| compound | space group | system | method | remark | result | measured |
|---|---|---|---|---|---|---|
| CaAuO2 | C2/m | - | PBEsol | - | computed smallest direct gap 1.488 eV | - |
| CoSb2 | I4/mcm | - | MS-B86bl | - | ΔHf 0.10 eV atom⁻¹ | CoSb2 (P21/c): formation enthalpy -54 kJ/mol (298 K) |
| Na2AlGaS4 | I-42m | on the lattice of Na2AlGaSe4 | HSE06 | - | computed energy band gap 3.40 eV | - |
| Zr2As | I4/mmm | -1% uniaxial strain along [001] | LDA | - | density of electronic states g(E) within roughly 0.2 eV on either side of the Fermi level 0.621 states/eV per atom | - |
| In3GaTeS3 | Pm | +0.5% biaxial strain in the (001) plane | PBEsol | - | mean atomic volume 24.6 Å³ per atom | - |
| NbW3S2Se6 | P3m1 | - | r2SCAN+D3(BJ) | - | ρ 8.107 g/cc; mean nearest-neighbour distance 2.505 Å; unit-cell edge length a 3.300 Å; cell length c 25.67 Å; ⟨d⟩ from the W site to its 6 NNs 2.497 Å | - |
| AlB2 | P6/mmm | - | r²SCAN | - | ρ × λ parallel to the c axis 6.825 10⁻¹⁶ Ω m² | - |
| Cu2HgSiS4 | I-42m | - | HSE06 | - | computed energy band gap 1.65 eV | - |
| CsInO2 | R-3m | - | PBEsol | - | computed smallest direct gap 2.124 eV | - |
| ordered Mg0.6Zn0.4O | I4/mmm | - | HSE06 | - | computed energy band gap 4.01 eV | - |
| Cu2CdCl4 | P-42m | on the lattice of Cu2ZnCl4 | PBEsol0 | - | computed energy band gap 3.23 eV | - |
| InAlBP3 | Cm | - | HSE06 | - | mean atomic volume 18.5 Å³ per atom | - |
| InGa5Te3Se3 | Cm | -2% uniaxial strain along [010] | HSE06+D3(BJ) | - | computed energy band gap 1.75 eV | - |
| MoGe | P4/nmm | - | PET-OMAD-S (machine-learned potential) | - | second-order elastic constant C44 155.3 GPa; Poisson's ratio (Hill) 0.250; vL (polycrystal) 5.991 km/s; speed of sound (shear waves, polycrystal) 3.457 km/s; Debye temperature (elastic) 464.4 K | - |
| KNaRbIrH6 | F-43m | - | B1WC | - | computed smallest direct gap 4.866 eV | - |
| Mg4SSeTe2 | R3m | - | LDA | - | directionally averaged hole effective mass (harmonic mean) 0.469 mₑ | - |
| Ta4Hf3NbC4 | P1 | - | PBEsol | - | bulk elastic modulus 216 GPa | - |
| Rb2Pd3Se4 | Fmmm | - | HSE06 | without LO-TO splitting | highest phonon wavenumber at q = 0 (without LO–TO splitting) 254 cm⁻¹ | - |
| NaLaHfO4 | P4/nmm | - | r²SCAN | - | electron effective mass m* 1.01 mₑ | - |
| NbRh3In2 | P4/mmm | - | PBEsol | without LO-TO splitting | highest phonon wavenumber at q = 0 (without LO–TO splitting) 226 cm⁻¹ | - |
| HgZn5S4Te2 | R3 | - | HSE06 | - | lowest ω_opt(Γ) (< 0 if imaginary) 42.61 cm⁻¹ | - |
| CaAg2SiSe4 | I222 | - | HISS | - | bulk elastic modulus 35 GPa | - |
| AsAt3 | R-3 | - | r2SCAN+rVV10 | - | ΔHf -0.37 eV atom⁻¹ | - |
| CGe2Pb3Si2 | Cm | - | HISS | - | mean atomic volume 23.8 Å³ per atom | - |